DFT results

| Crystal | System | Functional | Remark | Result |
|---|---|---|---|---|
| amorphous InGaZnO4 cooled from the melt at 270 K/ps | O atom (bonded to 1 Ga and 3 Zn; to 1 Ga and 2 Zn without the defect; 3.73 Å from the defect) at an O vacancy holding two H (charge 0; as two H on metals; the missing O was bonded to 1 In, 1 Ga and 2 Zn; nearest metals Ga at 1.9 Å, Zn at 2.1 Å, Zn at 3.1 Å, In at 3.3 Å and In at 3.4 Å) | HSE06 on r2SCAN geometries | such values missed their lab check; a learned potential made the glass; includes a lasting rearrangement of the glass | ¹⁷O quadrupolar coupling constant C_Q -3.94 MHz |
| amorphous In-Ga-Zn-O (In:Ga:Zn = 3:1:1) | O atom (bonded to 3 In; to 4 In without the defect; 2.72 Å from the defect) at interstitial H (charge +1; as a hydroxyl; nearest metals Zn at 2.5 Å, In at 2.7 Å, Zn at 2.7 Å, In at 2.8 Å and Zn at 2.8 Å) | LAK on r2SCAN geometries | such values missed their lab check; a learned potential made the glass | ¹⁷O quadrupolar coupling constant C_Q 3.99 MHz |
| amorphous oxide of Ga and Zn in the atomic ratio 5:1 | O atom (bonded to 3 Ga; 2.90 Å from the defect) at an O vacancy holding two H (charge 0; as two H on metals; the missing O was bonded to 3 Ga; nearest metals Ga at 1.6 Å, Ga at 2.0 Å, Ga at 2.1 Å, Ga at 3.5 Å and Ga at 3.5 Å) | r2SCAN meta-GGA | such values missed their lab check; a learned potential made the glass | ¹⁷O quadrupolar coupling constant C_Q 3.26 MHz; asymmetry parameter η of the electric field gradient tensor 0.22 |
| amorphous In-Ga-Zn oxide (In:Ga:Zn = 3:1:2) | O atom (bonded to 3 In and 1 Zn; 3.23 Å from the defect) at interstitial H (charge -1; as a hydroxyl; nearest metals In at 2.6 Å, In at 2.7 Å, In at 3.0 Å, In at 3.0 Å and In at 3.1 Å) | HSE06 on r2SCAN geometries | such values missed their lab check; a learned potential made the glass; the structure isn't a minimum in HSE06; it may ionize in a larger cell; metals trap two of the electrons, and in HSE06 such forms are almost never as stable as charge +1; includes a lasting rearrangement of the glass | ¹⁷O quadrupolar coupling constant C_Q 3.27 MHz |
| amorphous In-Ga-Zn-O (In:Ga:Zn = 1:3:2) | O atom (bonded to 3 Ga and 1 Zn; to 3 Ga without the defect; 3.72 Å from the defect) at interstitial H (charge -1; as a hydroxyl; nearest metals Zn at 2.2 Å, Ga at 2.5 Å, Ga at 2.7 Å, In at 2.8 Å and Ga at 3.0 Å) | r2SCAN meta-GGA | such values missed their lab check; a learned potential made the glass; it may ionize in a larger cell; metals trap two of the electrons, and in HSE06 such forms are almost never as stable as charge +1; includes a lasting rearrangement of the glass | ¹⁷O quadrupolar coupling constant C_Q 3.82 MHz; asymmetry parameter η of the electric field gradient tensor 0.38 |
| amorphous Ga2O3 | O atom (bonded to 3 Ga; 3.35 Å from the defect) at an O vacancy holding two H (charge +2; as one H on metal and a hydroxyl; the missing O was bonded to 3 Ga; nearest metals Ga at 1.8 Å, Ga at 1.9 Å, Ga at 2.4 Å, Ga at 3.1 Å and Ga at 3.5 Å) | HSE06 on r2SCAN geometries | such values missed their lab check; a learned potential made the glass | ¹⁷O quadrupolar coupling constant C_Q 6.29 MHz |
| amorphous In-Ga-Zn oxide (In:Ga:Zn = 2:1:2) | O atom (neighbours Ga at 1.87 Å (which has 4 O), Ga at 1.88 Å (4 O), Zn at 2.16 Å (5 O); 1.51 Å from the defect) at an O vacancy (charge +2; the missing O was bonded to 2 In, 1 Ga and 1 Zn; nearest metals Zn at 1.9 Å, Ga at 2.0 Å, In at 2.4 Å, In at 2.6 Å and Ga at 3.3 Å) | HSE06 on r2SCAN geometries | such values missed their lab check; a learned potential made the glass | ¹⁷O quadrupolar coupling constant C_Q 5.70 MHz; asymmetry parameter η of the electric field gradient tensor 0.59 |
| amorphous In-Ga-Zn-O (In:Ga:Zn = 5:1:6) | O atom (bonded to 3 In; to 4 In without the defect; 2.91 Å from the defect) at an O vacancy holding one H (charge -1; as H on metal; the missing O was bonded to 1 In, 1 Ga and 1 Zn; nearest metals Ga at 1.8 Å, Zn at 2.1 Å, In at 2.7 Å, In at 3.0 Å and Zn at 3.0 Å) | LAK on r2SCAN geometries | such values missed their lab check; a learned potential made the glass; it may ionize in a larger cell; metals trap two of the electrons, and in HSE06 such forms are almost never as stable as charge +1; includes a lasting rearrangement of the glass | ¹⁷O quadrupolar coupling constant C_Q 3.03 MHz |